First-principles data

Q: What does DFT-r2SCAN give for ScTi3 in Cmcm, #63?
A: The calculated band gap is 0.00 eV.

Q: What does HISS give for TaVPt2 in P4/mmm, #123?
A: The density of states within about 0.4 eV of the Fermi level is 0.331 states/eV per atom, the highest zone-centre vibration of the computed cell is 263.2 cm⁻¹ and the energy of mixing from VPt and TaPt in the P4/mmm structure is -76.31 meV/atom.

Q: What does DFT-PBEsol give for NiAsTe in Pmn21, #31?
A: The elastic Debye temperature is 306.7 K.

Task: estimate the DFT-PBEsol result for Au10SnGe in P-1, #2.
Answer: volume 17.6 Å³ per atom

Task: estimate the HISS result for Ba2Ga4Te3Se5 in Pm, #6.
Answer: volume 31.6 Å³ per atom

Task: estimate the DFT-PBEsol result for Ti5HfSb2 in P-4m2, #115.
Answer: formation energy -0.40 eV per atom

Q: What does DFT-r2SCAN give for W2MoSi6 in C222?
A: The bulk modulus is 232 GPa.

Task: estimate the LDA (VWN) result for BaEu4Ca in P4/mmm, #123.
Answer: calculated band gap 0.00 eV